Computed values

Ge7Si25 (space group P1) by r2SCAN + spin-orbit coupling (remark: The undoped crystal's own electrons and holes change the coefficient by 10 μV/K or more up to 10¹⁸ per cm³ at 600 K and up to 10¹⁹ at 900 K, and the second set's often at heavier doping and lower temperature too. Those values hang on the gap, and on giving electrons and holes the same relaxation time. r2SCAN usually makes a gap too narrow. HSE06 gives these bands a gap of 1.03 eV) => intrinsic thermopower along the third most conductive direction at room temperature -413 uV/K, intrinsic thermopower along the third most conductive direction at 900 K -33 uV/K
Ag₃SbS₄ (space group Pmn2₁) by HSE06 + spin-orbit coupling => Seebeck coefficient at zero doping and T = 600 K -726 uV/K
indium monosulfide (space group P6̄m2) by HSE06 + spin-orbit coupling => intrinsic Seebeck coefficient along the c axis at 900 K 33 uV/K
nevskite (bismuth monoselenide) (space group P3̄m1) by HSE06 + spin-orbit coupling => intrinsic Seebeck coefficient along the c axis at room temperature 22 uV/K, intrinsic Seebeck coefficient along the c axis at 600 K -100 uV/K, intrinsic Seebeck coefficient along the c axis at 900 K -203 uV/K
platinum diselenide (space group R3̄m) by r2SCAN + spin-orbit coupling (remark: The undoped crystal's own electrons and holes change the coefficient by 10 μV/K or more up to 10¹⁹ per cm³ at 600 K and up to 10²⁰ at 900 K, and the second set's often at heavier doping and lower temperature too. Those values, of which some even have their sign reversed, hang on the gap, and on giving electrons and holes the same relaxation time. r2SCAN usually makes a gap too narrow. HSE06 gives these bands a gap of 0.76 eV) => intrinsic Seebeck coefficient along the c axis at room temperature -123 uV/K
Zn2In2S5 (space group P63mc) by r2SCAN + spin-orbit coupling (remark: The undoped crystal's own electrons and holes change the coefficient by 10 μV/K or more up to 10¹⁹ per cm³ at 600 K and up to 10¹⁹ at 900 K, and the second set's often at heavier doping and lower temperature too. Those values, of which some even have their sign reversed, hang on the gap, and on giving electrons and holes the same relaxation time. r2SCAN usually makes a gap too narrow. HSE06 gives these bands a gap of 0.85 eV) => intrinsic Seebeck coefficient along the c axis at room temperature -694 uV/K, intrinsic Seebeck coefficient along the c axis at 600 K -384 uV/K
BiInTe2 (space group R3m) by r2SCAN + spin-orbit coupling (remark: The undoped crystal's own electrons and holes change the coefficient by 10 μV/K or more up to 10²⁰ per cm³ at 300 K, up to 10²⁰ at 600 K and up to 10²⁰ at 900 K, and the second set's often at heavier doping and lower temperature too. Those values hang on the overlap, and on giving electrons and holes the same relaxation time. r2SCAN can close a real gap. HSE06 gives these bands no gap) => intrinsic Seebeck coefficient along the c axis at 900 K -6 uV/K
Sr3Ga2P4 (space group Pnnm) by r2SCAN + spin-orbit coupling (remark: The undoped crystal's own electrons and holes change the coefficient by 10 μV/K or more up to 10¹⁹ per cm³ at 900 K, and the second set's often at heavier doping and lower temperature too. Those values hang on the gap, and on giving electrons and holes the same relaxation time. r2SCAN usually makes a gap too narrow. HSE06 gives these bands a gap of 1.20 eV) => thermoelectric power of the undoped crystal parallel to the b axis at 900 K 235 uV/K
BiCuO₃ (space group Pnma) by r2SCAN + spin-orbit coupling (remark: The undoped crystal's own electrons and holes change the coefficient by 10 μV/K or more up to 10¹⁸ per cm³ at 600 K and up to 10²⁰ at 900 K, and the second set's often at heavier doping and lower temperature too. Those values, of which some even have their sign reversed, hang on the gap, and on giving electrons and holes the same relaxation time. r2SCAN usually makes a gap too narrow) => thermoelectric power of the undoped crystal parallel to the b axis at 900 K 18 uV/K
La₆CrO₁₂ (space group R3̄) by HSE06 + spin-orbit coupling (remark: The holes are so heavy that they may hop rather than move in bands, which the calculation assumes) => Seebeck coefficient at zero doping and T = 900 K 857 uV/K
SbS2 (space group C2/m) by r2SCAN + spin-orbit coupling => Seebeck coefficient at zero doping and T = 600 K 100 uV/K
La₄YN₅ (space group I4) by HSE06 + spin-orbit coupling => Seebeck coefficient at zero doping and T = 600 K -322 uV/K, Seebeck coefficient at zero doping and T = 900 K -252 uV/K
ZnP4 (space group P41212) by r2SCAN + spin-orbit coupling (remark: The undoped crystal's own electrons and holes change the coefficient by 10 μV/K or more up to 10¹⁸ per cm³ at 900 K, and the second set's often at heavier doping and lower temperature too. Those values hang on the gap, and on giving electrons and holes the same relaxation time. r2SCAN usually makes a gap too narrow. HSE06 gives these bands a gap of 1.55 eV) => undoped thermopower at 600 K with ∇T along a 3 uV/K
PtSi₃P₂ (space group P1) by r2SCAN + spin-orbit coupling (remark: The undoped crystal's own electrons and holes change the coefficient by 10 μV/K or more up to 10¹⁹ per cm³ at 900 K, and the second set's often at heavier doping and lower temperature too. Those values hang on the gap, and on giving electrons and holes the same relaxation time. r2SCAN usually makes a gap too narrow. HSE06 gives these bands a gap of 1.00 eV) => Seebeck coefficient at zero doping and T = 300 K -241 uV/K
Bi3Te2S (space group P-3m1) by HSE06 + spin-orbit coupling => Seebeck coefficient at zero doping and T = 300 K 69 uV/K, Seebeck coefficient at zero doping and T = 600 K 23 uV/K, Seebeck coefficient at zero doping and T = 900 K 1 uV/K
Li₂Sb (space group P6̄2c) by HSE06 + spin-orbit coupling => intrinsic Seebeck coefficient along the c axis at room temperature 2 uV/K
aluminum monotelluride (space group P6₃/mmc) by HSE06 + spin-orbit coupling => intrinsic Seebeck coefficient along the c axis at 900 K 458 uV/K
LiSbS₂ (space group C2/c) by r2SCAN + spin-orbit coupling (remark: The undoped crystal's own electrons and holes change the coefficient by 10 μV/K or more up to 10¹⁸ per cm³ at 600 K and up to 10¹⁹ at 900 K, and the second set's often at heavier doping and lower temperature too. Those values hang on the gap, and on giving electrons and holes the same relaxation time. r2SCAN usually makes a gap too narrow. HSE06 gives these bands a gap of 0.92 eV) => intrinsic S(300 K) along the σ_max axis -126 uV/K, intrinsic thermopower along the second most conductive direction at room temperature -43 uV/K
lead(II) sulfide (space group Cmcm) by HSE06 + spin-orbit coupling => Seebeck coefficient at zero doping and T = 600 K -15 uV/K
C₁₁H₉CuIN₃O (space group P1̄) by r2SCAN + spin-orbit coupling (remark: The undoped crystal's own electrons and holes change the coefficient by 10 μV/K or more up to 10¹⁹ per cm³ at 900 K, and the second set's often at heavier doping and lower temperature too. Those values, of which some even have their sign reversed, hang on the gap, and on giving electrons and holes the same relaxation time. r2SCAN usually makes a gap too narrow. HSE06 gives these bands a gap of 2.62 eV; The holes are so heavy that they may hop rather than move in bands, which the calculation assumes) => Seebeck coefficient at zero doping and T = 600 K -1152 uV/K
Na2Se2 (space group P63/mmc) by r2SCAN + spin-orbit coupling (remark: The undoped crystal's own electrons and holes change the coefficient by 10 μV/K or more up to 10¹⁸ per cm³ at 600 K and up to 10¹⁹ at 900 K, and the second set's often at heavier doping and lower temperature too. Those values, of which some even have their sign reversed, hang on the gap, and on giving electrons and holes the same relaxation time. r2SCAN usually makes a gap too narrow. HSE06 gives these bands a gap of 1.27 eV) => intrinsic Seebeck coefficient along the c axis at 900 K -232 uV/K
orthorhombic iron ditelluride by HSE06 + spin-orbit coupling => Seebeck coefficient at zero doping and T = 600 K 519 uV/K, Seebeck coefficient at zero doping and T = 900 K 373 uV/K
Cd₂OS (space group Cmc2₁) by HSE06 + spin-orbit coupling => undoped thermopower at 600 K with ∇T along a -37 uV/K
Sr₂Mg₂As₃ (space group C2/m) by r2SCAN + spin-orbit coupling (remark: The undoped crystal's own electrons and holes change the coefficient by 10 μV/K or more up to 10¹⁸ per cm³ at 600 K and up to 10¹⁹ at 900 K, and the second set's often at heavier doping and lower temperature too. Those values hang on the gap, and on giving electrons and holes the same relaxation time. r2SCAN usually makes a gap too narrow. HSE06 gives these bands a gap of 1.00 eV) => intrinsic S(300 K) along the σ_max axis 338 uV/K, intrinsic thermopower along the second most conductive direction at room temperature -803 uV/K
Sn₃SeS₃ (space group P2₁/m) by r2SCAN + spin-orbit coupling (remark: The undoped crystal's own electrons and holes change the coefficient by 10 μV/K or more up to 10¹⁹ per cm³ at 300 K, up to 10²⁰ at 600 K and up to 10²⁰ at 900 K, and the second set's often at heavier doping and lower temperature too. Those values, of which some even have their sign reversed, hang on the overlap, and on giving electrons and holes the same relaxation time. r2SCAN can close a real gap. HSE06 gives these bands a gap of 0.20 eV) => intrinsic thermopower along the second most conductive direction at room temperature 15 uV/K
TeSe₃O (space group P1) by r2SCAN + spin-orbit coupling (remark: The undoped crystal's own electrons and holes change the coefficient by 10 μV/K or more up to 10¹⁸ per cm³ at 900 K, and the second set's often at heavier doping and lower temperature too. Those values hang on the gap, and on giving electrons and holes the same relaxation time. r2SCAN usually makes a gap too narrow. HSE06 gives these bands a gap of 1.70 eV) => intrinsic thermopower along the third most conductive direction at 600 K 17 uV/K, intrinsic thermopower along the third most conductive direction at 900 K 17 uV/K
BiAl2Se4 (space group P4/nnc) by HSE06 + spin-orbit coupling => undoped thermopower at 900 K with ∇T along a -45 uV/K, intrinsic Seebeck coefficient along the c axis at 900 K 334 uV/K
tsumoite (bismuth monotelluride) by HSE06 + spin-orbit coupling => Seebeck coefficient at zero doping and T = 600 K 5 uV/K, Seebeck coefficient at zero doping and T = 900 K -34 uV/K
Ta₂PtSe₇ (space group C2/m) by r2SCAN + spin-orbit coupling (remark: The undoped crystal's own electrons and holes change the coefficient by 10 μV/K or more up to 10²⁰ per cm³ at 300 K, up to 10²¹ at 600 K and up to 10²¹ at 900 K, and the second set's often at heavier doping and lower temperature too. Those values, of which some even have their sign reversed, hang on the overlap, and on giving electrons and holes the same relaxation time. r2SCAN can close a real gap) => Seebeck coefficient at zero doping and T = 300 K -7 uV/K
Sb4SiTe7 (space group P-3m1) by r2SCAN + spin-orbit coupling (remark: The undoped crystal's own electrons and holes change the coefficient by 10 μV/K or more up to 10¹⁸ per cm³ at 300 K, up to 10¹⁹ at 600 K and up to 10²⁰ at 900 K, and the second set's often at heavier doping and lower temperature too. Those values hang on the gap, and on giving electrons and holes the same relaxation time. r2SCAN usually makes a gap too narrow. HSE06 gives these bands a gap of 0.08 eV) => Seebeck coefficient at zero doping and T = 300 K 48 uV/K, Seebeck coefficient at zero doping and T = 600 K 82 uV/K
CsAg3Se2 (space group C2/m) by HSE06 + spin-orbit coupling => intrinsic S(600 K) along the σ_max axis 50 uV/K
Ca₃Al₂Si₂ (space group Immm) by r2SCAN + spin-orbit coupling (remark: The undoped crystal's own electrons and holes change the coefficient by 10 μV/K or more up to 10²¹ per cm³ at 300 K, up to 10²¹ at 600 K and up to 10²¹ at 900 K, and the second set's often at heavier doping and lower temperature too. Those values, of which some even have their sign reversed, hang on the overlap, and on giving electrons and holes the same relaxation time. r2SCAN can close a real gap. HSE06 gives these bands no gap) => thermoelectric power of the undoped crystal parallel to the b axis at 600 K 9 uV/K